Calculated properties

NO3Cl (P21/m)
functional: vdW-DF3-opt2
cell volume per atom: 15.9 Å^3/atom